| Compound | Symmetry | System | Functional | Remark | Result |
|---|---|---|---|---|---|
| SiH3/Mo(110) | - | - | optB88-vdW//rev-vdW-DF2 | the same calculation in rev-vdW-DF2 missed its lab check | formation energy (against SiH4(g) and H2(g)) -1.95 eV |
| clean α-Al2O3(0001) surface | - | ordered monolayer of the phosphonic acid C6H6F9O3P (R-PO(OH)2 → RPO3H* + H*, R = 1H,1H,2H,2H-perfluorohexyl, H* on a surface anion), 2.04 molecules/nm², 2 per cell | BEEF-vdW on rev-vdW-DF2 geometries | not checked against measurements; protons moved, so the layer isn't quite the equation's product; includes a rearrangement of the surface | reaction energy per molecule (from the uncoated surface and the gas, negative if favourable) -4.35 eV |
| aqueous-phase Si-O bond scission by H3PO4 in the SiGe oxide model cluster SiF3-OGe(OH)3 | - | associative attack at 1 molar etchant, with 3 more water molecules included explicitly | r2SCAN-D4/SMD//B3LYP-D4 | this method missed its lab check | Gibbs energy barrier at 25 °C (largest rise from the reactants or any minimum reached first) 27.7 kJ/mol; log10 of the Eyring rate per bond in s⁻¹ (25 °C, 1 mol/L of etchant) 7.9 |
| gaseous Ru(MeCp)H | - | name: hydrido(methylcyclopentadienyl)ruthenium | ωB97M-V//ωB97X-D3(BJ) | - | Ru 4d share of the orbital emptied by vertical ionization 78 %; C 2p share of the orbital emptied by vertical ionization 13 %; H 1s share of the orbital emptied by vertical ionization 6 %; root-mean-square radius of the orbital emptied by vertical ionization 1.4 Å |
| monoclinic ZrO2 | - | gallium substitutional on zirconium (Ga_Zr), q = -1, n_def = 1 × 10²⁰ cm⁻³, no scattering by free carriers | HSE06 (partly with r2SCAN force constants) + T-matrix and Boltzmann transport | the same calculation in r2SCAN missed its lab check on dopants that give free carriers; the host's anharmonic force constants fit less well than usual | mean phonon-defect scattering rate from the mass change alone (1.5 THz) 0.027 ns⁻¹; mean phonon-defect scattering rate from the mass change alone (2 THz) 0.087 ns⁻¹; mean phonon-defect scattering rate from the mass change alone (3 THz) 0.60 ns⁻¹; mean phonon-defect scattering rate from the mass change alone (4 THz) 2.3 ns⁻¹; mean phonon-defect scattering rate from the mass change alone (6 THz) 8.0 ns⁻¹; mean phonon-defect scattering rate from the mass change alone (8 THz) 7.9 ns⁻¹ |
| initially bare Au(100), after adsorbing 11.9 Br per nm² | - | 1.34 nm² cell | r2SCAN+rVV10 | a rebuilt layer, which a real surface needn't reach | mean Bader charge before the modification (surface Au bonded to 1 Br of the added atoms) -0.02 e; mean Bader charge after the modification (surface Au bonded to 1 Br of the added atoms) 0.11 e; mean length of the intact back bonds to Au before the modification (surface Au bonded to 1 Br of the added atoms) 2.893 Å; mean length of the intact back bonds to Au after the modification (surface Au bonded to 1 Br of the added atoms) 2.879 Å |
| low-cristobalite SiO2(101) carrying 4.9 single silanol (≡Si–OH) sites per nm² | - | etch step (*O)3SiCl + Cl2(g) → (*O)2SiCl2 + *OCl (Cl2 breaking the Si-O back bond), A_cell = 1.63 nm² | HSE06-D3(BJ)//r2SCAN+rVV10 | not checked against measurements | adsorption energy before reaction (negative if bound) -0.36 eV; reaction energy (from the separated reactants to the product) 2.11 eV; reaction energy (from the separated reactants to the product, at the best site found) 2.02 eV |
| B2 adsorbed on Ni/Si-terminated NiSi(111) | - | - | optB88-vdW//rev-vdW-DF2 | the same calculation in rev-vdW-DF2 missed its lab check | formation energy (against BH3(g) and H2(g)) -0.96 eV |
| a-InGaZnO (In:Ga:Zn = 2:1:2) | - | O atom (bonded to 1 In, 1 Ga and 1 Zn; 2.21 Å from the defect) at an O vacancy holding one H (charge +1; as H on metal; the missing O was bonded to 2 Ga and 1 Zn; nearest metals Ga at 1.8 Å, Zn at 2.1 Å, Ga at 2.3 Å, Zn at 2.9 Å and In at 3.2 Å) | r²SCAN | not checked against measurements; a learned potential made the glass; without the cell's charged background, about 0.2 eV higher per unit of positive charge; with the core hole its sign may differ | initial-state O 1s binding-energy shift (relative to its element's mean in the defect-free film) -0.11 eV; initial-state O 1s binding-energy shift (relative to the same atom without the defect) -0.07 eV |
| Ru adatom on free-standing 1L 1H-WSe2 with one top-face Se atom exchanged for O | - | - | RPBE on r2SCAN+rVV10 geometries | not checked against measurements; assumes that the spin changes freely; a lower state that displaces an atom of the sheet isn't counted | barrier to pass through the sheet from its deepest site 1.96 eV |
| oxygen-vacancy–hydrogen complex near the amorphous SiO2/amorphous InGaZnO4 interface (model no. 2) | - | at a depth of 1.3 Å in amorphous InGaZnO4 from interface 2 | r²SCAN | one site in one model; one charge is only metastable; the glass itself may hold the carrier; the passivant doesn't stay bonded at the defect; its depth differs with its charge; the same calculation in HSE06 missed its lab check | transition level above valence band of amorphous InGaZnO4 (+3/+1) 2.15 eV |
| anatase TiO2 | I41/amd | H migration by the interstitial mechanism, path: the lowest for long-range travel within one plane, charge +1 | HSE | a rival form or path lies close; not checked against measurements | migration volume (positive if pressure raises the barrier) 0.9 Å³; slope of the migration barrier with tensile biaxial strain in the (001) plane -25 meV/%; slope of the migration barrier with tensile strain under uniaxial stress along [100] (minimum over orientations) -26 meV/%; slope of the migration barrier with tensile strain under uniaxial stress along [100] (maximum over orientations) 5 meV/% |
| SiCl4 adsorbed on hydroxylated bixbyite Y2O3(111), with 3.1 bridging OH per nm² | - | coverage 0.52 per nm², intact | RPA@PBEsol//r2SCAN+rVV10 | not checked against measurements; at best metastable, as a reacted form is lower in r2SCAN+rVV10 | adsorption energy (negative if bound) -1.76 eV |
| gas-phase CO⁺ formation via e⁻ + Fe(CO)3(N2) → Fe(CO)2(N2) + CO⁺ + 2e⁻ | - | - | r2SCAN-D4//ωB97X-D3(BJ) | not checked against measurements; the double hybrid and the other functionals disagree; a ground state's spin is unsure | thermochemical threshold energy at 0 K 15.45 eV |
| free pair of neutral scandium and mercury atoms | - | pair energy minus the sum of the isolated-atom energies, lowest state found | scalar-relativistic PBE0 | not checked against measurements | interaction energy (2.2 Å apart) 1.795 eV; interaction energy (2.4 Å apart) 0.828 eV; interaction energy (2.6 Å apart) 0.318 eV; interaction energy (2.8 Å apart) 0.040 eV |
| adlayer of atomic Si on Mo/Si-terminated tetragonal MoSi2(110) | - | slab cell with a surface area of 1.25 nm² | rev-vdW-DF2 | not checked against measurements; at best metastable in rev-vdW-DF2 | mean formation energy per adsorbate (15.2 per nm², against SiH4(g) and H2(g)) -0.34 eV; mean formation energy per adsorbate (16.0 per nm², against SiH4(g) and H2(g)) -0.29 eV; mean formation energy per adsorbate (16.8 per nm², against SiH4(g) and H2(g)) -0.21 eV |
| reaction BFBr2(g) + e⁻ → BFBr⁺(g) + Br(g) + 2e⁻ | - | - | CCSD(T)//ωB97X-D3(BJ) | not checked against measurements | thermochemical threshold energy at 0 K 11.96 eV |
| free pair of neutral phosphorus and sulfur atoms | - | for the lowest-energy unrestricted determinant found | scalar-relativistic MP2 | unlike r2SCAN's | net number of unpaired spins (0.5 Å apart) 1 |
| Si–Ge hydrolysis (cluster: SiH2(OH)-GeH3, model for: SiGe, reagent and solvent: water) | - | associative route in pure H₂O, 3 explicit waters in addition to the reactants | ωB97M-V/C-PCM//B3LYP-D4 | this method missed its lab check; ωB97M-V's barriers for Ge and SiGe are far above those from measured etch rates | Gibbs energy barrier at 25 °C (largest rise from the reactants or any minimum reached first) 97.6 kJ/mol; log10 of the Eyring rate per bond in s⁻¹ (25 °C, in pure water) -4.3 |
| gas-phase abstraction Ru(chd)(CO)3 + H → Ru(cyclo[CH2CHCHCHCHCH])(CO)3 + H2 | - | chd: 1,3-cyclohexadiene | transition-state theory with Eckart tunneling on r2SCAN-D4//ωB97X-D3(BJ) | not checked against measurements | log10 of the rate constant in cm³ molecule⁻¹ s⁻¹ (100 °C, high-pressure limit) -9.0; log10 of the rate constant in cm³ molecule⁻¹ s⁻¹ (200 °C, high-pressure limit) -9.2; log10 of the rate constant in cm³ molecule⁻¹ s⁻¹ (300 °C, high-pressure limit) -9.3; log10 of the rate constant in cm³ molecule⁻¹ s⁻¹ (400 °C, high-pressure limit) -9.4 |
| bare AlN(10-10) | - | C atom (bonded to 3 H and C; one of 2 alike) of intact adsorbed acetylacetone (enol), coverage 1.08 per nm² | r2SCAN+rVV10 | at best metastable, as a reacted form is lower | shortest bond length C-H 1.09 Å; longest bond length C-H 1.10 Å; bond length C-C 1.49 Å; height above the adsorbate-free surface's top heavy atom 3.3 Å |
| Sb_Ni substitutional defect 3.8 Å beneath the Ni-terminated (100) surface of δ-Ni2Si | - | axes chosen so that b < a < c | rev-vdW-DF2 | this method missed its lab check on pure metals; the clean slab may be magnetic; a host atom moved far off its site; metastable, as a structure with a displaced host atom lies lower | substitution energy (Sb taken from gaseous SbH3 minus 3/2 H2, Ni returned to ferromagnetic solid Ni) 1.66 eV |
| a-InGaZnO (In:Ga:Zn = 1:1:2) | - | O atom (bonded to 1 In, 1 Ga and 2 Zn; 3.01 Å from the defect) at an O vacancy holding one H (charge -1; as H on metal; the missing O was bonded to 3 In and 1 Zn; nearest metals Zn at 1.9 Å, In at 2.2 Å, In at 2.6 Å, In at 3.1 Å and Zn at 3.7 Å) | LAK on r2SCAN geometries | such values missed their lab check; a learned potential made the glass; metals trap two of the electrons, and in HSE06 such forms are almost never as stable as charge +1; includes a lasting rearrangement of the glass | quadrupole coupling C_Q of ¹⁷O -1.85 MHz |
| indium gallium zinc oxide (InGaZnO4) | P2/m, #10 | gallium monovacancy (V_Ga), Ga and Zn ordered in rows, charge 0, spin 1/2, about C1 symmetry, nucleus: O with 1 Zn at 1.99 Å and 3 In at 2.15 to 2.18 Å, 2.8 Å from the atom with the most spin | HSE | the state is in doubt | principal ¹⁷O hyperfine value (smallest in size) -4.12 MHz; principal ¹⁷O hyperfine value (middle in size) 6.62 MHz; principal ¹⁷O hyperfine value (largest in size) 7.41 MHz; core-polarization part of the isotropic ¹⁷O hyperfine coupling 2.69 MHz |
| CaAuCd intermetallic | Pnma, #62 | DFT-r2SCAN optimised structure, b_0 < a_0 < c_0 | r2SCAN + Boltzmann transport with a constant mean free path | this method missed its lab check; the bands' parts of the mean Hall coefficient nearly cancel, so unequal scattering could change even its sign | apparent carrier density from the size of the mean Hall coefficient at 295 K 8.02 ×10²² cm⁻³; Hall mobility at 295 K per nm of mean free path 0.461 cm²/(V s) |
| loss of a neutral Ba atom from gaseous BaS⁺ to give S⁺ | - | - | ωB97M-V//ωB97X-D3(BJ) | not checked against measurements | dissociation energy at 0 K 8.46 eV |
| Si–O bond-breaking reaction in the etching of SiO2 by aqueous OH⁻ with N(CH3)4⁺, modeled by the Si(OH)F2-OSiH3 cluster | - | 3 extra explicit H2O, [preassociated etchant] = 1 M, associative mechanism | r2SCAN-D4/SMD//B3LYP-D4 | this method missed its lab check; the change with temperature is unreliable | log10 of the Eyring rate per bond in s⁻¹ (80 °C, 1 mol/L of preassociated etchant) 5.3 |
| the reaction chain-C6* → CCCCC* + C* on Si-terminated IrSi(011) (axes b < a < c) | - | chain-C6: a chain of bare carbon atoms | rev-vdW-DF2 | - | C-C distance in the transition state (breaking bond) 2.38 Å; magnitude of the transition state's imaginary frequency (rigid slab) 260 cm-1; net Bader charge on the adsorbate in the transition state -2.79 e; zero-point correction to the forward barrier -0.09 eV |
| clean Si(100)-p(2×2) with buckled dimers | - | surface Si atom (bonded to 3 Si, and to Ga of the adsorbate; 0.2 Å below the adsorbate-free surface's top heavy atom) beside intact adsorbed GaEt3, adsorption density 0.85 nm⁻² | r2SCAN+rVV10 | at best metastable, as a reacted form is lower | bond length Si-Si 2.36 Å; bond length Si-Ga (to the adsorbate) 2.51 Å |
| Al3V intermetallic | I4/mmm, #139 | vanadium antisite on the aluminum site, Al 2b site, D0_22 structure | r2SCAN + dilute-defect thermodynamics | not checked against measurements; it's magnetic in only some functionals | effective formation energy at low temperature (stoichiometric crystal) 1.37 eV |
| AlMe3 adsorbed on bare θ-TaN(0001), ending in Ta | - | coverage 1.12 per nm², reacted: split into AlC3H8 (on Ta) and H (on Ta), 1 C-H bond opened | r2SCAN+rVV10 | this method missed its lab check; counts from the monomer, though the vapour can be largely dimers; the surface is metastable, as it has a lower form; other products may be lower | reactive adsorption energy from the gas (negative if exothermic) -4.61 eV |
| gaseous RuH(PF3)4 | - | name: hydridotetrakis(trifluorophosphine)ruthenium | ωB97M-V without VV10//ωB97X-D3(BJ) | not checked against measurements | mean static electronic polarizability 19.5 Å³ |